Calculated properties

crystal	space group	case	method	result	experimental value
Lu4Cu4Mn3FeSc4O20	P1	-	r²SCAN+U	calculated density 6.18 g/cc; decomposition energy ΔE_d (compound minus competing phases) 22 meV atom⁻¹	-
Bi2CuCoO6	P2_1/c, monoclinic	-	r²SCAN+U+rVV10	calculated density 8.52 g/cc; decomposition energy ΔE_d (compound minus competing phases) 36 meV atom⁻¹	-
LaMn3Au2	P6/mmm	-	r2SCAN	calculated density 9.59 g/cc; decomposition energy ΔE_d (compound minus competing phases) 66 meV atom⁻¹; crystal binding energy relative to isolated atoms 3.82 eV per atom; density of states at the Fermi energy 0.72 per eV per atom	-
Cs3OI	Pm-3m, cubic	-	r2SCAN	calculated density 4.45 g/cc; decomposition energy ΔE_d (compound minus competing phases) 72 meV atom⁻¹; crystal binding energy relative to isolated atoms 2.61 eV per atom	-
TiCO3	C2/m	-	r²SCAN+U+rVV10	calculated density 2.59 g/cc; decomposition energy ΔE_d (compound minus competing phases) 153 meV atom⁻¹	-
Ni6GaAl	P4/mmm, tetragonal	-	r2SCAN	calculated density 8.45 g/cc; decomposition energy ΔE_d (compound minus competing phases) 0 meV atom⁻¹; crystal binding energy relative to isolated atoms 4.65 eV per atom; density of states at the Fermi energy 0.51 per eV per atom	-
Co2Ni4B	P2_1/c, monoclinic	-	r2SCAN	calculated density 8.76 g/cc; decomposition energy ΔE_d (compound minus competing phases) 48 meV atom⁻¹; crystal binding energy relative to isolated atoms 4.99 eV per atom; density of states at the Fermi energy 0.77 per eV per atom	-
Ag2PdAl	F-43m, cubic	-	r2SCAN	calculated density 9.17 g/cc; decomposition energy ΔE_d (compound minus competing phases) 201 meV atom⁻¹; crystal binding energy relative to isolated atoms 3.62 eV per atom; density of states at the Fermi energy 0.30 per eV per atom	-
CuIn2WO4	P2/m	-	r2SCAN	calculated density 7.67 g/cc; decomposition energy ΔE_d (compound minus competing phases) 173 meV atom⁻¹; crystal binding energy relative to isolated atoms 4.91 eV per atom; density of states at the Fermi energy 0.06 per eV per atom	-
TiAg5Hg	Pmma	-	r2SCAN	calculated density 10.53 g/cc; decomposition energy ΔE_d (compound minus competing phases) 17 meV atom⁻¹; density of states at the Fermi energy 0.37 per eV per atom	-
LaCu3O2(CO3)	P3m1, trigonal	-	r²SCAN+rVV10	calculated density 4.70 g/cc; decomposition energy ΔE_d (compound minus competing phases) 180 meV atom⁻¹; crystal binding energy relative to isolated atoms 5.40 eV per atom	-
CuNiFeKrS4	P-3, trigonal	-	r²SCAN+rVV10	calculated density 3.97 g/cc; decomposition energy ΔE_d (compound minus competing phases) 98 meV atom⁻¹; crystal binding energy relative to isolated atoms 3.64 eV per atom; density of states at the Fermi energy 0.24 per eV per atom	-
Sr2LaScO5	C2, monoclinic	-	r2SCAN	calculated density 5.27 g/cc; decomposition energy ΔE_d (compound minus competing phases) 48 meV atom⁻¹; crystal binding energy relative to isolated atoms 6.26 eV per atom	-
TiSnWO7	Cm, monoclinic	-	r²SCAN+rVV10	calculated density 5.85 g/cc; decomposition energy ΔE_d (compound minus competing phases) 142 meV atom⁻¹; crystal binding energy relative to isolated atoms 6.06 eV per atom	-
Sb2Te3	R-3m, rhombohedral	-	vdW-DF3-opt2	calculated density 6.33 g/cc; decomposition energy ΔE_d (compound minus competing phases) -26 meV atom⁻¹; density of states at the Fermi energy 0.00 per eV per atom	Sb2Te3 (rhombohedral, R-3m): density = 6.5 g/cm³
LaFeSnO5	P-1	-	r²SCAN+U+rVV10	calculated density 6.02 g/cc; decomposition energy ΔE_d (compound minus competing phases) 64 meV atom⁻¹	-
CrFe3As3	C2/m	-	r²SCAN+rVV10	calculated density 6.99 g/cc; decomposition energy ΔE_d (compound minus competing phases) 64 meV atom⁻¹; crystal binding energy relative to isolated atoms 4.09 eV per atom; density of states at the Fermi energy 0.47 per eV per atom	-
BeAlBO4	Cmcm, orthorhombic	-	r2SCAN	calculated density 3.62 g/cc; decomposition energy ΔE_d (compound minus competing phases) 99 meV atom⁻¹; crystal binding energy relative to isolated atoms 6.41 eV per atom	-
Ba2SnTe3	P-3m1, trigonal	-	r2SCAN	calculated density 5.34 g/cc; decomposition energy ΔE_d (compound minus competing phases) 54 meV atom⁻¹; crystal binding energy relative to isolated atoms 3.81 eV per atom	-
ZrSn2O4	C2/m, monoclinic	-	r²SCAN+rVV10	calculated density 5.78 g/cc; decomposition energy ΔE_d (compound minus competing phases) 297 meV atom⁻¹; crystal binding energy relative to isolated atoms 5.64 eV per atom	-
Zr8CoPd8Pb7Bi	R3m, rhombohedral	-	r2SCAN	calculated density 10.13 g/cc; decomposition energy ΔE_d (compound minus competing phases) 63 meV atom⁻¹; crystal binding energy relative to isolated atoms 4.75 eV per atom; density of states at the Fermi energy 0.27 per eV per atom	-
Al2N	P3m1, trigonal	-	r2SCAN	calculated density 2.90 g/cc; decomposition energy ΔE_d (compound minus competing phases) 126 meV atom⁻¹; crystal binding energy relative to isolated atoms 4.95 eV per atom; density of states at the Fermi energy 0.19 per eV per atom	-
CrSnF7	P2_1/c, monoclinic	-	r²SCAN+U+rVV10	calculated density 4.76 g/cc; decomposition energy ΔE_d (compound minus competing phases) 23 meV atom⁻¹	-
CaZnSn2	P4/mmm	-	r2SCAN	calculated density 5.37 g/cc; decomposition energy ΔE_d (compound minus competing phases) 97 meV atom⁻¹; crystal binding energy relative to isolated atoms 2.86 eV per atom; density of states at the Fermi energy 0.34 per eV per atom	-
TlPr2MnTe5	P-1, triclinic	-	r2SCAN	calculated density 6.59 g/cc; decomposition energy ΔE_d (compound minus competing phases) 47 meV atom⁻¹; density of states at the Fermi energy 0.04 per eV per atom	-
Zn3InN3	P2/m, monoclinic	-	r2SCAN	calculated density 6.49 g/cc; decomposition energy ΔE_d (compound minus competing phases) 61 meV atom⁻¹; crystal binding energy relative to isolated atoms 3.01 eV per atom; density of states at the Fermi energy 0.00 per eV per atom	-
AlNbMoO7	Cm, monoclinic	non-spin-polarized	r²SCAN+rVV10	calculated density 4.36 g/cc; crystal binding energy relative to isolated atoms 6.25 eV per atom	-
ScNiZn3Bi4	P1, triclinic	-	r²SCAN+rVV10	calculated density 8.89 g/cc; decomposition energy ΔE_d (compound minus competing phases) 69 meV atom⁻¹; crystal binding energy relative to isolated atoms 2.92 eV per atom; density of states at the Fermi energy 0.26 per eV per atom	-
N2S3Cl2	P2_1, monoclinic	non-spin-polarized	r²SCAN+rVV10	calculated density 2.21 g/cc; crystal binding energy relative to isolated atoms 2.91 eV per atom	-
MnCoAs	Pnma	-	r2SCAN	calculated density 7.87 g/cc; decomposition energy ΔE_d (compound minus competing phases) 37 meV atom⁻¹; crystal binding energy relative to isolated atoms 3.90 eV per atom; density of states at the Fermi energy 0.26 per eV per atom	-
SrSc2TiS6	C2/c, monoclinic	-	r2SCAN	calculated density 2.87 g/cc; decomposition energy ΔE_d (compound minus competing phases) 13 meV atom⁻¹; crystal binding energy relative to isolated atoms 5.28 eV per atom	-
V3O5	Cc, monoclinic	-	r²SCAN+U	calculated density 4.69 g/cc; decomposition energy ΔE_d (compound minus competing phases) -9 meV atom⁻¹	V3O5 (Magnéli phase, P2/c): density = 4.76 g/cm³